α-cristobalite SiO$_{2}$(101) with OSi(CH3)3 and OH surface densities of 2.4 and 2.4 nm⁻², respectively, band of the symmetric C-H stretch of CH3 bonded to Si (5 modes per cell) at the reacting site after the step O-H* + SiMe3(NMe2) → O-SiMe3* + HNMe2, in-plane cell area of 1.6 nm² by rev-vdW-DF2 (remark: such values missed their lab check in r2SCAN+rVV10; one of several forms of this termination; the product may have lower forms) -> intensity-weighted average harmonic wavenumber 2939 cm^-1
hydroxyl-terminated α-Al$_{2}$O$_{3}$(0001) (15.3 μ-OH/nm²), band of the antisymmetric C-H stretch of CH3 bonded to Al (4 modes per cell) at the reacting site after the step O-SiMe3* + AlMe3 → O-AlMe2* + SiMe4 (earlier: SiMe3(NMe2) binds at O-H and loses NMe2 as HNMe2), in-plane cell area of 1.4 nm² by PBEsol (remark: such values missed their lab check in r2SCAN+rVV10; the product may have lower forms) -> intensity-weighted average harmonic wavenumber 3004 cm^-1
clean Mo(110) surface, band of the in-plane vibration of H bonded to three Mo (mixed with the up-and-down vibration of H bonded to three Mo; the higher in wavenumber of 2 such; one mode per cell) at the reacting site after the step N2H4 → NHNH2* + H* (N2H4 dissociates at a bond to H), in-plane cell area of 1.1 nm² by PBEsol (remark: such values missed their lab check in r2SCAN+rVV10; the product may have lower forms) -> harmonic frequency 832 cm^-1
OH/NH-terminated β-Si$_{3}$N$_{4}$(0001) (6.0 OH nm⁻², 6.0 NH nm⁻²), band of the N-H stretch of hydrogen-bonded NH bonded to two Si (2 modes per cell) at the reacting site before the step O-H* + HfCl4 → O-HfCl3* + HCl, in-plane cell area of 1.5 nm² by HSE06-D3(BJ) (remark: such values missed their lab check in r2SCAN+rVV10) -> intensity-weighted average harmonic wavenumber 3459 cm^-1
2H-MoS2 [P63/mmc], N on S's site next to Ta on Mo's site, 2H polytype, at the measured lattice, charge -1, Cs symmetry, local vibrational mode: the highest of 3, mainly a stretch of Ta-N by PBEsol -> harmonic vibrational frequency 593 cm^-1
otherwise clean Si(111)-2×2 with adatoms, band of the bend of SiH bonded to four Si (mixed with the bend of GeH bonded to three Si; 2 modes per cell) at the reacting site before the step H* + H* → H2(g) (at an adatom and the nearest rest atom (Si-H and Ge-H)), in-plane cell area of 1.5 nm² by rev-vdW-DF2 -> intensity-weighted average harmonic wavenumber 540 cm^-1
clean Ru(0001) surface, band of the C-C stretch of CH bonded to two C and Ru (mixed with the bend of CH bonded to two C and Ru; the highest in wavenumber of 3 such; 2 modes per cell) at the reacting site before the step C5H5* → C5H4* + H* (earlier: Cp is adsorbed alone), in-plane cell area of 1.0 nm² by PBEsol (remark: such values missed their lab check in r2SCAN+rVV10) -> intensity-weighted average harmonic wavenumber 1271 cm^-1
hydroxyl-terminated hexagonal La$_{2}$O$_{3}$(0001) with a surface OH density of 10.0 nm⁻², band of the O-H stretch of weakly hydrogen-bonded OH bonded to two La (one mode per cell) at the reacting site before the step O-H* + MoO2Cl2 → O-MoO2Cl* + HCl, in-plane cell area of 1.2 nm² by PBEsol (remark: such values missed their lab check in r2SCAN+rVV10; one of several forms of this termination) -> harmonic frequency 3680 cm^-1
AlN(10-10), with one NH2 on each top Al and one H on each top N, band of the antisymmetric Al-N stretch of NH bonded to three Al (2 modes per cell) at the reacting site after the step N-H* + N-Hf(NH2)3* → (N)2Hf(NH2)2* + NH3 (earlier: HfCl4 binds at N-H and loses Cl as HCl, then NH3 replaces the grafted group's Cl with NH2, releasing HCl (three times)), 0.9 nm² cell by rev-vdW-DF2 (remark: the product may have lower forms; less sure, as it couples to atoms that were held) -> intensity-weighted average harmonic wavenumber 673 cm^-1
Ge, complex formed by a substitutional C dopant and a vacancy (C$_\text{Ge}$–V$_\text{Ge}$), at the measured lattice, charge -2, C3v symmetry, local vibrational mode: the only one, 2-fold degenerate by PBEsol -> vibrational wavenumber in the harmonic approximation using a cell with 64 sites and a single k point 612 cm^-1
OH-terminated amorphous InGaZnO$_{4}$ (6.9 OH nm⁻²), band of the bend of OH bonded to Ga and In (the lower in wavenumber of 2 such; one mode per cell) at the reacting site before the step O-H* + O-SiMe2(NMe2)* → (O)2SiMe2* + HNMe2 (earlier: SiMe2(NMe2)2 binds at O-H and loses NMe2 as HNMe2), in-plane cell area of 1.2 nm² by rev-vdW-DF2 (remark: such values missed their lab check in r2SCAN+rVV10; one small patch, and a learned potential made the glass) -> harmonic frequency 987 cm^-1
clean Ir(111) surface, band of the up-and-down vibration of H bonded to three Ir (one mode per cell) at the reacting site after the step SiHMe3 → SiMe3* + H*, in-plane cell area of 1.0 nm² by PBEsol (remark: such values missed their lab check in r2SCAN+rVV10; the product may have lower forms) -> harmonic frequency 1173 cm^-1
bare InP(110), band of the P-Si stretch of Si bonded to three C and P (one mode per cell) at the reacting site after the step SiMe3(NMe2) → SiMe3* + NMe2*, 1.5 nm² cell by rev-vdW-DF2 (remark: the product may have lower forms) -> harmonic frequency 410 cm^-1
4H-SiC(0001), with one OH on each top Si atom, band of the O-H stretch of weakly hydrogen-bonded OH bonded to Si (3 modes per cell) at the reacting site after the step O-H* + HfCl4 → O-HfCl3* + HCl, 1.0 nm² cell by r²SCAN+rVV10 (remark: an idealized termination; the product may have lower forms) -> intensity-weighted average harmonic wavenumber 3689 cm^-1, harmonic freq. (deuterated, H → D) 2685 cm^-1
bare ($\bar{1}$11) surface of monoclinic HfO$_{2}$, band of the skeletal bend at Si bonded to two C, N and O (mixed with the skeletal bend at Hf bonded to N and six O; the lower in wavenumber of 2 such; one mode per cell) at the reacting site after the step SiMe2(NMe2)2 → SiMe2(NMe2)* + NMe2*, in-plane cell area of 1.3 nm² by PBEsol (remark: such values missed their lab check in r2SCAN+rVV10; the product may have lower forms; less sure, as it couples to atoms that were held) -> harmonic frequency 357 cm^-1
GaN(10-10), with one OH on each top Ga and one H on each top N, band of the Ga-O stretch of OH bonded to Ga (mixed with the antisymmetric Ga-N stretch of NH bonded to three Ga; 6 modes per cell), 1.0 nm² cell by r²SCAN+rVV10 -> intensity-weighted average harmonic wavenumber 648 cm^-1, harmonic freq. (deuterated, H → D) 626 cm^-1
bixbyite In$_{2}$O$_{3}$, complex formed by Mo substituting for In and an O self-interstitial (Mo$_\text{In}$–O$_\text{i}$), charge +1, C1 symmetry, local vibrational mode: the highest of 6, mainly a stretch of Mo-O by RPBE at r²SCAN's lattice (remark: its lab check passed, but had no case like this) -> harmonic vibrational frequency 818 cm^-1